Computed values

Compound & Space group & System & Functional & Remark & Result \\
\hline
HfO$_2$ (hafnium dioxide) & Pca2$_1$ & interstitial Mn (Mn$_{\mathrm{i}}$) diffusion, path: the lowest for long-range travel along one line, charge 0 & HSE06 & a change of spin could lower the barrier; a rival form or path lies close; the supercell may bias an open shell's anisotropy; not checked against measurements & dE_m/dε for in-plane biaxial strain, (001) plane (ε > 0 in tension) -172 meV/%; slope of the hopping barrier versus tensile strain for uniaxial loading along [100] -64 meV/% \\
4H-silicon carbide & - & interstitial Mn (Mn$_{\mathrm{i}}$) diffusion, path: the lowest for long-range travel within one plane, charge +2 & HSE06 & the supercell may bias an open shell's anisotropy; not checked against measurements & dE_m/dε for in-plane biaxial strain, (001) plane (ε > 0 in tension) 84 meV/%; minimum strain derivative of the migration barrier over orientations, uniaxial stress along [100] (tensile strain positive) 18 meV/%; max. dE_m/dε over orientations (uniaxial stress ∥ [100], tensile ε > 0) 58 meV/% \\
rutile SnO2 & P42/mnm & Co migration by the interstitial mechanism, path: the lowest for long-range travel along one line, charge +2 & r2SCAN & the supercell may bias an open shell's anisotropy; not checked against measurements & dE_m/dε for in-plane biaxial strain, (001) plane (ε > 0 in tension) -16 meV/%; slope of the hopping barrier versus tensile strain for uniaxial loading along [100] -3 meV/% \\
beta-gallia & - & interstitial Mn (Mn$_{\mathrm{i}}$) diffusion, path: the lowest for long-range travel along one line, charge +2 & HSE06 & a rival form or path lies close; the supercell may bias an open shell's anisotropy; not checked against measurements & dE_m/dε for in-plane biaxial strain, (001) plane (ε > 0 in tension) -92 meV/%; slope of the hopping barrier versus tensile strain for uniaxial loading along [100] -41 meV/% \\